EAM (force field) predicts that monoclinic Ni2Cu3Ag3Al2 (No. 6) has a polycrystalline shear modulus in the Voigt-Reuss-Hill approximation of 29.18 GPa, a modulus of elasticity (Hill average) of 80.58 GPa, a highest Γ-point phonon frequency of the simulation cell of 329.8 cm-1, a ΔE_mix vs. R3m NiCu3Al and R3m NiAg3Al of 20.03 meV per atom, a Hill-averaged Poisson ratio of 0.381 and an aggregate compressional wave velocity VP of 4.395 km/s.
PET-MAD-S 1.6 (machine-learned potential) predicts that ScPt3Al2 (P63/mmc) has a polycrystalline shear modulus in the Voigt-Reuss-Hill approximation of 77.74 GPa, a modulus of elasticity (Hill average) of 200.1 GPa, a C11 of 287.2 GPa, a C12 of 126.1 GPa, a C13 of 94.45 GPa and a C33 of 223.7 GPa.
SevenNet-l3i5 (machine-learned potential) gives Y6GaSn2 (P-62m) a polycrystalline shear modulus in the Voigt-Reuss-Hill approximation of 18.36 GPa, a modulus of elasticity (Hill average) of 49.93 GPa, a C11 of 91.42 GPa, a C12 of 49.64 GPa, a C13 of 51.23 GPa and a C33 of 60.77 GPa.
SevenNet-l3i5 (machine-learned potential) predicts that orthorhombic HfPt3Pd4 (No. 71) has a polycrystalline shear modulus in the Voigt-Reuss-Hill approximation of 63.07 GPa, a modulus of elasticity (Hill average) of 171.7 GPa, a Hill-averaged Poisson ratio of 0.361, an aggregate compressional wave velocity VP of 4.335 km/s, a S-wave velocity of the polycrystalline material of 2.019 km/s and a Debye temperature from elastic constants of 268.9 K.
MACE-MPA-0 (machine-learned potential) gives tetragonal MnFe2CoPt2 (No. 99) a polycrystalline shear modulus in the Voigt-Reuss-Hill approximation of 83.86 GPa, a modulus of elasticity (Hill average) of 212.9 GPa, a C11 of 294.2 GPa, a C12 of 49.29 GPa, a C13 of 125.6 GPa and a C33 of 196.8 GPa.
EAM (force field) gives cubic Ta7Ag (No. 229) a polycrystalline shear modulus in the Voigt-Reuss-Hill approximation of 63.35 GPa, a modulus of elasticity (Hill average) of 168.8 GPa, a C11 of 225.5 GPa, a C12 of 139.2 GPa, a C44 of 81.93 GPa and a highest Γ-point phonon frequency of the simulation cell of 185.8 cm-1.
GGA-PBEsol predicts that orthorhombic LaBiO2Te (No. 42) has a polycrystalline shear modulus in the Voigt-Reuss-Hill approximation of 34.96 GPa, a modulus of elasticity (Hill average) of 90.61 GPa, a Hill-averaged Poisson ratio of 0.296, an aggregate compressional wave velocity VP of 3.842 km/s, a S-wave velocity of the polycrystalline material of 2.069 km/s and a Debye temperature from elastic constants of 250.7 K.
SOGGA11 predicts that monoclinic Be2Si2As3P (No. 6) has a polycrystalline shear modulus in the Voigt-Reuss-Hill approximation of 52.53 GPa, a modulus of elasticity (Hill average) of 131.1 GPa, a highest Γ-point phonon frequency of the simulation cell of 605.1 cm-1, a ΔE_mix vs. Pmn21 BeSiP2 and Pmn21 BeSiAs2 of 1.676 meV per atom, a Hill-averaged Poisson ratio of 0.247 and an aggregate compressional wave velocity VP of 6.464 km/s.